rhombohedral magnesium cobalt molybdenum oxide Mg2CoMoO6 [R3, No. 146] by r2SCAN+U => formation enthalpy -2.25 eV atom⁻¹
monoclinic ordered CuGaSe1.5S0.5 [C2, No. 5] by the Wannier-Mott model (on r2SCAN's masses and permittivity) => exciton radius in the hydrogenic Wannier-Mott model 61.1 Å, exciton binding energy Eb (Wannier–Mott model) 0.013 eV
tetragonal silver yttrium sulfide AgYS2 [I41md, No. 109] by r2SCAN => ε∞ 6.84, lowest optic-mode frequency ω_opt,min 7 1/cm, highest Γ-point phonon frequency including LO–TO splitting 345 1/cm, Ag Einstein frequency (other atoms held fixed) 47 1/cm
tetragonal barium iridium boride BaIr2B2 [I4/mmm, No. 139] by PBEsol => electron-phonon resistivity at 300 K along the direction of highest conductivity 21.37 μΩ·cm, maximum-to-minimum directional resistivity ratio 1.65, resistivity of a square wire of width 8 nm at 300 K 41.6 μΩ·cm